With AM05, we obtain for Zr₄CN₃ in R3̄m (at 9 gigapascals) a near-Fermi-level density of states (DOS, window half-width ≈ 0.2 eV) of 0.296 states/eV per atom.

With r2SCAN, we obtain for MgZrN2 in R-3m an atomic volume of 11.4 Å3/atom.

Calculations on Ca₂SbF in Pmmn with PBEsol (remark: without LO-TO splitting) yield a highest-frequency Γ mode without LO–TO splitting of 274 cm-1.

With PBEsol, we obtain for Ag₂Au₂SnPbO₄ in C2 a lattice parameter a of 8.353 Å, a lattice constant b of 8.867 Å, a c of 5.976 Å, a calculated density of 9.926 g/cc, a mean nearest-neighbour distance of 2.088 Å and an angle β between the conventional lattice vectors a and c of 130.9 °.

Calculations on BaCu in Cmcm with r2SCAN+SOC (remark: doubtful: it relaxed to a cell whose proportions differ from the given one's by over 8%) yield an atomic volume of 34.7 Å3/atom.

Calculations on CrSi2-type tantalum digermanide with r2SCAN yield a lattice parameter a of 4.971 Å, a c of 6.741 Å, a calculated density of 11.27 g/cc and a mean nearest-neighbour distance of 2.659 Å. In the lab, it shows a = 4.943 Å (CrSi2 type) and a density of 11.392 g/cm³ (CrSi2 type, X-ray density).

With PET-OMAD-S (machine-learned potential), we obtain for wurtzite magnesium monosulfide a directionally averaged lattice thermal conductivity κ_L at 300 K of 26.48 W/(m·K), a κ_L (⊥ c, 300 K) of 25.92 W/(m·K), a κ_L along the c axis at 300 K of 27.60 W/(m·K) and a directionally averaged lattice thermal conductivity at 300 K without isotope scattering of 27.52 W/(m·K).

Calculations on BiTeF in P3m1 (+1.6% uniaxial strain along [11-20], other dimensions held) with HSE06+D3 (remark: doubtful: a control may not isolate what it is meant to, or may not be quite as described) yield a minimum optical phonon frequency ω_min at the Γ point (imaginary modes negative) of 65.77 cm-1.

Calculations on HgBe₃S₂Se₂ in Pmm2 with PBEsol yield a minimum optical phonon frequency ω_min at the Γ point (imaginary modes negative) of 32.58 cm-1, an average high-frequency dielectric constant of 7.027 and a n_avg (long-wavelength limit, mean over directions) of 2.651.

Calculations on germanium ditelluride in Pbcn with HSE06 yield a ΔE_f of 0.07 eV per atom.

Calculations on PtNiGeSi in Pmm2 (at 2.5 gigapascals) with PBEsol yield an atomic volume of 13.5 Å3/atom.

With MACE-MPA-0 (machine-learned potential), we obtain for Pb₃ZnSeTe₃ in Pm (lattice fixed to that of Hg₃ZnSeTe₃) (remark: without LO-TO splitting) a highest-frequency Γ mode without LO–TO splitting of 183 cm-1.

Calculations on TaW in Cmme with MS-PBEl yield an atomic volume of 16.6 Å3/atom.

With HSE06, we obtain for SnGeS3 in R-3 a calculated bandgap of 0.74 eV. Measurements on SnGeS3 (monoclinic) find a band gap of 2.23 eV.

Calculations on In₃NbO₄ in Imm2 with r2SCAN yield an atomic volume of 18.9 Å3/atom.

With HSE06, we obtain for Hf₂ZrRuN₄ in P4mm a ΔE_f of -1.29 eV per atom.